First-principles data

Calculations on an O vacancy near the interface of amorphous HfO2 on amorphous SiO2 (0.8 Å into the amorphous SiO2 from interface 1) with TASK (remark: one site in one model; one charge is only metastable; the same calculation in HSE06 missed its lab check) yield a Fermi level above the amorphous HfO<sub>2</sub> VBM at which charge states 0 and -1 have equal formation energy of 6.74 eV. With HISS, we obtain for Hf substituting for Al near the a-HfO<sub>2</sub>/a-Al<sub>2</sub>O<sub>3</sub> interface (z = 1.1 Å into a-Al<sub>2</sub>O<sub>3</sub> (z = 0 at interface 1), bonding neighbors: 5 O) (remark: one site in one model; a metastable level in HSE06; the glass itself may hold the carrier; the same calculation in HSE06 missed its lab check) a Fermi level above the amorphous HfO<sub>2</sub> VBM at which charge states +1 and 0 have equal formation energy of 5.81 eV.